Compound  Symmetry  System  Functional  Result
NbWS<sub>2</sub>Se<sub>2</sub>  P3m1  selenium-site iodine (I<sub>Se</sub>) (site 3 of 4), 1 in every 16 substituted  r2SCAN+rVV10  a 3.318 angstrom; lattice parameter c 25.58 angstrom; ⟨d⟩ from the doped site to its 3 NNs 2.821 angstrom; lattice volume change on a per-atom basis 1.098 %
RhCo<sub>4</sub>  P-6m2  -  r2SCAN  ΔE<sub>f</sub> 0.03 eV atom⁻¹